Calculated properties

amorphous InZnO_x (In/Zn = 5/1), O atom (of a hydroxyl; neighbours In at 2.18 Å (which has 6 O), In at 2.19 Å (5 O), In at 2.32 Å (6 O); H at 0.983 Å; 0.98 Å from the defect) at interstitial H (charge +1; as a hydroxyl; nearest metals Zn at 2.3 Å, In at 2.4 Å, In at 2.4 Å, In at 2.6 Å and In at 3.7 Å) by LAK ΔSCF on r2SCAN geometries (remark: a learned potential made the glass; without the cell's charged background, about 0.2 eV higher per unit of positive charge) => ΔBE(O 1s) relative to the O mean in the defect-free film 1.73 eV
TaN(001)/a-Al2O3/TaN(001) stack, O atom (bonded to 4 Al at 1.87 to 2.10 Å; 5.4 Å into the amorphous Al2O3 from the electrode's outer plane) in a stack by r2SCAN ΔSCF (remark: atoms' shifts narrowly missed their lab check; one small model of the interface; the stack has a lower, rebuilt form; the shift's zero is unsure by a few tenths of an eV) => core-level shift (CLS) of O 1s from its mean binding energy in amorphous Al2O3 between 3 and 5.5 Å from the metal -0.03 eV